Calculated properties

Crystal & Case & Method & Remark & Result \\
\hline
Ti-substituted Pca2₁ Hf$_{0.5}$Zr$_{0.5}$O$_2$, 12.5% of cation sites & (001) film at 0% biaxial strain, one quasi-random Hf14Zr14Ti4O64 cell & r2SCAN+rVV10 & not checked against measurements & mean static relative permittivity at constant strain 27.8; out-of-plane static dielectric constant at fixed strain 30.4; average high-frequency dielectric constant ε$_∞$ 5.14; static dielectric constant along the long a axis at fixed strain 22.9; ε$_b$ at fixed strain (static) 30.0; ε$_{33}$^S (static, polar axis c) 30.4 \\
monoclinic (P21/c) ZrO2 with Ge on 6.25% of the cation sites & clamped to the polar phase's (111) plane at +2% biaxial strain, in its own lowest orientation, one quasi-random Zr30Ge2O64 cell & DFT-LDA & not checked against measurements & mean static relative permittivity at constant strain 20.8; out-of-plane static permittivity at fixed strain, long axis about 55° and twofold axis about 55° from the film normal, with the normal inside the obtuse monoclinic angle 21.2; average high-frequency dielectric constant ε$_∞$ 5.44; minimum principal value of the static relative permittivity tensor at fixed strain 17.5; ε$_2$^S (static, ε$_1$^S ≤ ε$_2$^S ≤ ε$_3$^S, principal values) 21.9; highest principal static relative permittivity at constant strain 23.0 \\
6.25 cat.% Y-doped tetragonal (P42/nmc) HfO$_2$ with charge-compensating vacancies on 1.56% of the oxygen sites and the dopants filling consecutive cation planes perpendicular to the c axis of the polar phase & stress-free, Hf30Y2O63 cell & DFT-LDA & the same calculation in r2SCAN+rVV10 missed its lab check; the cell is held, and may deform if free & mean static relative permittivity at constant strain 40.4; minimum principal value of the static relative permittivity tensor at fixed strain 21.9; ε$_2$^S (static, ε$_1$^S ≤ ε$_2$^S ≤ ε$_3$^S, principal values) 47.5; highest principal static relative permittivity at constant strain 51.9 \\
charge-compensated Y-doped tetragonal Hf$_{0.5}$Zr$_{0.5}$O$_2$ (P42/nmc) with Y on 6.25% of cation sites and vacancies on 1.56% of O sites & clamped to the polar phase's (111) plane at -1% biaxial strain, in its own lowest orientation, one quasi-random Hf15Zr15Y2O63 cell & DFT (PBEsol) & the same calculation in r2SCAN+rVV10 missed its lab check; the tetragonal cell is distorted, and is tetragonal only on average & mean static relative permittivity at constant strain 33.2; static ε^S$_{33}$ in the film frame, fourfold axis at ~55° to the film normal 32.4; minimum principal value of the static relative permittivity tensor at fixed strain 22.2; ε$_2$^S (static, ε$_1$^S ≤ ε$_2$^S ≤ ε$_3$^S, principal values) 36.0; highest principal static relative permittivity at constant strain 41.5 \\